Simulation summary

PBEsol-1/2 predicts that MgCdSe2 [P-4m2] has a PBEsol-1/2 band gap indirectness (E_dir − E_g) of 0.00 eV.

r2SCAN gives Hf5TlPbB8 [P3m1] a cell volume per atom of 12.8 A^3/atom.

r2SCAN gives the (331) Cu₆InO₈ surface [Fm3̄m] an E_surf of 0.96 J/m².

the study of doping limits (r²SCAN, against HSE06's band edges) predicts that MgGa₂GeP₄ [I4̄] has an n-type Fermi-level limit below E_C of 0.46 eV, a VBM-referenced Fermi energy at the hole-doping limit of 1.00 eV and a lower of the n-type and p-type doping limits of 0.46 eV.

r²SCAN+rVV10 gives CsSc₁₈As₁₂Te₉ [P6̄2m] a Wulff-averaged surface energy of 0.43 J/m², a proportion of the equilibrium particle surface occupied by the dominant facet type of 67 %, a degree of flatness of the equilibrium particle shape of 3.63, an elongation of the Wulff shape of 1, an ECS sphericity of 0.69 and a formation energy E_f of 5 nm NPs of -1.384 eV atom⁻¹.

r2SCAN predicts that Fe₂Al₃ [C2/m] has a ρ of 4.88 g/cm³, an E_compound − E_competing phases of 60 meV atom⁻¹, an E_coh per atom of 4.21 eV atom⁻¹ and an electronic DOS g(E_F) of 0.49 per eV per atom.

r2SCAN predicts that MgZrAs₂ [R3̄m] has a ρ of 5.30 g/cm³, an E_compound − E_competing phases of 36 meV atom⁻¹, an E_coh per atom of 4.26 eV atom⁻¹ and an electronic DOS g(E_F) of 0.17 per eV per atom.

r2SCAN gives LiCo₂Ni₂ [P3̄m1] a shear modulus of elasticity of 55 GPa and a Young's modulus E of 145 GPa.